At the transition-state theory on optB88-vdW//r2SCAN+rVV10 level, Mo(CO)6 adsorbed on a full inhibitor layer of trichloro(propyl)silane (bound by Si(nPr)Cl3 → SiC3H7* + 3 Cl*; 1.3 per nm²) on clean W(110) (in-plane cell area 1.48 nm²) (remark: not checked against measurements; the adsorbed molecule has taken so much charge that it has all but reacted; the inhibitors move aside, over an unknown barrier; with estimated vibrations) shows an Arrhenius Ea for molecular desorption at 250 °C of 2.69 eV, a log10[k_des,mol (s⁻¹)] at 150 °C of -12.5, a log10[k_des,mol (s⁻¹)] at 250 °C of -6.4 and a log10[k_des,mol (s⁻¹)] at 350 °C of -2.2. According to transition-state theory on rev-vdW-DF2//r2SCAN+rVV10, MoCl5 adsorbed on a full inhibitor layer of (dimethylamino)trimethylsilane (bound by SiMe3(NMe2) + H* → SiC3H9* + C2H7N; 3.0 per nm²), less one molecule per cell, on hydroxylated monoclinic ZrO2(-111), with 4.5 bridging OH per nm² (1.33 nm² cell) (remark: not checked against measurements; with estimated vibrations) has an Arrhenius Ea for molecular desorption at 400 °C of 1.54 eV, a log10[k_des,mol (s⁻¹)] at 250 °C of 2.8, a log10[k_des,mol (s⁻¹)] at 400 °C of 6.2 and a log10[k_des,mol (s⁻¹)] at 550 °C of 8.3.